Simulation summary

* one-layer AlInSeTe2 sheet isostructural with α-In2Se3, atomic layers Te-Al-Se-In-Te counted from the bottom, coherent reversal path at constant lattice, polar (tetrahedral site at bottom) form: HSE06 on r2SCAN+rVV10 geometries (remark: not checked against measurements; not at this method's own saddle) switching barrier (from the polar form) 264.58 meV per 5-atom cell
* reaction TiCp2* → Ti(Cp)* + (Cp)* on Si/Ti-terminated Ti5Si3(0001): harmonic transition-state theory on rev-vdW-DF2 (remark: this method missed its lab check on barriers; the program warned about an electronic state) log10 of the forward rate constant in s⁻¹ (200 °C) 5.3, log10 of the forward rate constant in s⁻¹ (300 °C) 6.7, log10 of the forward rate constant in s⁻¹ (400 °C) 7.7, log10 of the backward rate constant in s⁻¹ (300 °C, per site at unit coverages) 5.6
* hafnon (HfSiO4), vacancy–Si defect pair (Va(Hf)–Si(Hf)), charge -1, spin 1/2, about C1 symmetry, nucleus: Hf with 8 O at 2.08 to 2.30 Å, 4.24 Å from the atom with the most spin: PBEsol on HSE06 geometries (remark: the isotropic part lacks core polarization) isotropic ¹⁷⁷Hf hyperfine coupling a -1.51 MHz, axial ¹⁷⁷Hf hyperfine coupling b (A∥ = a + 2b) 0.15 MHz
* surface reaction Ta(CH3)(NH2)Cl2* → Ta(CH3)Cl2* + NH2* on the N termination of ε-phase TaN(10-11): rev-vdW-DF2 (remark: this method missed its lab check) activation barrier from the adsorbed reactant 0.81 eV
* HfZrO4 in Pc, La on Zr's site next to Ta on Hf's site, polar orthorhombic phase, Hf and Zr in alternate (001) planes, charge +1, spin 1/2, about C1 symmetry, nucleus: O with 1 O at 2.07 Å, 2 Hf at 2.20 to 2.33 Å and 2 Zr at 2.22 to 2.27 Å, 2.07 Å from the atom with the most spin: HSE (remark: a lower, rearranged state exists) net p spin on the atom (in its PAW sphere) 0.345 electrons
* bare rutile GeO2(110), etch step ClF3(g) → ClF2 (on 1 O) + F (on 1 Ge) (ClF3 breaking its Cl-F bond), 1.07 nm² cell: r2SCAN+rVV10 (remark: sensitive to the slab's thickness; charges from the smooth valence density) total Bader charge of the atoms that came from the gas (with the products adsorbed) -0.23 e
* 4H-SiC in P63mc, #186, Mo in an interstitial position, polytype 4H, defect charge +1, total spin 1/2, point group close to C3v: HSE net spin on all the C atoms 0.27 electrons, net spin on all the Mo atoms 0.60 electrons, net spin on all the Si atoms 0.13 electrons
* InSb (F-43m) with Ge on 3.12% of the In sites (4.5×10²⁰ cm⁻³), periodic array of neutral dopants, at the undoped r2SCAN+rVV10 lattice, no spin-orbit coupling: LAK on r2SCAN geometries (remark: the same calculation in HSE06 missed its lab check) calculated change in the band gap (undoped host with as many electrons in jellium) -0.006 eV
* Σ3 (111)[1-10] symmetric tilt grain boundary in fluorite NiSi2, tension along z (GB normal) at 0 K, ε_xx = ε_yy = 0, 30-site bicrystal, min. width 3.8 Å, inter-GB distance 16 Å, ENCUT = 450 eV, ε_zz referred to the pure bicrystal length, σ_zz > 0 for tension: r²SCAN (remark: not fully relaxed) normal stress (at 9.75% strain) 7.2 GPa, normal stress (at 10.5% strain) 10.0 GPa, normal stress (at 12% strain) 8.1 GPa
* gaseous Ru(CO)4(py), name: tetracarbonyl(pyridine)ruthenium: ωB97M-V without VV10//ωB97X-D3(BJ) (remark: not checked against measurements) mean static electronic polarizability 24.4 Å³
* α-cristobalite SiO2(101) with 4.9 Q3 silanols (single Si-OH) per nm², reaction O-SbCl2* + H2O + H2O → O-SbCl(OH)* + HCl + H2O (co-reactant's ligand exchange; following O-H* + SbCl3 → O-SbCl2* + HCl; the grafted Sb is bonded to one O of the surface), A = 1.63 nm² per surface cell: RPBE//r2SCAN+rVV10 (remark: not checked against measurements) co-adsorption energy of both molecules before reaction (negative if bound) -0.65 eV, reaction energy (from the separated reactants to the separated products) 0.52 eV, reaction energy (from the separated reactants to the separated products, at the best site found) 0.34 eV, reaction energy (from the separated reactants to the adsorbed products, before desorption) -0.09 eV, desorption energy of both gaseous products 0.61 eV
* SiH3SiH2 adsorbed on Ni-terminated δ-Ni2Si(100) (axes b < a < c) precovered with 2.9 CH2CHCH2 per nm², in-plane cell area 1.05 nm²: RPBE//rev-vdW-DF2 (remark: the same calculation in rev-vdW-DF2 missed its lab check on clean surfaces; the layer rearranges into a higher form than its reference, and a lower one may exist; an adsorbate has partly split) formation energy (against SiH4(g) and H2(g)) -0.47 eV
* W substituting for Si at the Σ9 (221)[1-10] symmetric tilt grain boundary in fluorite CoSi2, 2.36 solute atoms per nm²: PBEsol + Landauer transport (remark: the same calculation in r2SCAN missed its lab check on pure metals' clean boundaries; the solute changed the boundary's structure; may not be converged) specific resistance added to the clean boundary's 0.85 fΩ m², specific resistance 2.74 fΩ m², mean electron reflection probability 69.2 %, Landauer conductance per area 0.2524 ×10¹⁵ S/m²
* AlH2(Me-amd) adsorbed on Cu(111), Me-amd: N,N'-dimethylacetamidinate: detailed balance with unit sticking on r2SCAN+rVV10//rev-vdW-DF2 (remark: the same calculation in rev-vdW-DF2 missed its lab check on binding energies; some starts fell apart, so it may be short-lived) log10 of the desorption rate constant in s⁻¹ (200 °C) 1.9, log10 of the desorption rate constant in s⁻¹ (300 °C) 4.9, log10 of the desorption rate constant in s⁻¹ (400 °C) 7.0
* monoclinic ZrO2(-111) hydroxylated to 4.5 bridged OH groups/nm², surface O atom (bonded to 3 Zr, and to Zr of the adsorbate; 0.9 Å below the adsorbate-free surface's top heavy atom) beside the adsorbed product of the step O-Zr(C5H5)(NMe2)2* → O-Zr(C5H5)(NMeCH2)* + HNMe2 (earlier: ZrCp(NMe2)3 binds at O-H and loses NMe2 as HNMe2), adsorbate coverage of 0.75 per nm²: PBEsol ΔSCF on r2SCAN+rVV10 geometries (remark: its lab check passed, but had no case like this; the product may have lower forms) core-level O 1s binding energy (from the vacuum level of the adsorbate-free surface, calibrated to one measured line) 534.86 eV, core-level O 1s binding-energy shift (relative to the substrate's own line) 0.03 eV
* HF-induced splitting of Zr(OH)3-OZr(OH)3 (ZrO2 model cluster) at its Zr–O bond under aqueous conditions, microsolvated with 1 extra explicit H₂O, c(etchant) = 1 mol L⁻¹, new group adds to the metal first: B3LYP-D4/C-PCM (remark: this method missed its lab check; rough, as its top isn't a saddle; the metal has fewer neighbors than in many solids, so may react far more easily than its film; the metal may hold too few waters; ωB97M-V's barriers on metals are below measured ones; forms with a further bridge, which can be much lower, were left out) Gibbs energy rise at 25 °C (between the two points that set ωB97M-V's barrier) 50.7 kJ/mol